DFT results

Within r²SCAN+rVV10, N substituting for O at the 180° domain wall on (010) in ferroelectric orthorhombic (Pca2_1) Hf0.5Zr0.5O2 (with the tetragonal pattern reversed and the polar layers in register, which is locally Pbca, cations ordered in planes that alternate along c, charge -1, defect at (0.25, 0.75, 0.25) of the non-polar parent's cell, 3-fold O site, one defect per 53 Å² of wall) is found to have a minimum N bond length at the lowest-energy domain-wall site of 2.01 Å, a N Bader charge at the energetically favored wall site of -1.69 e, a shortest nitrogen bond in the energetically preferred domain of 2.00 Å and a Bader atomic charge of N in the domain where it is most stable of -1.69 e.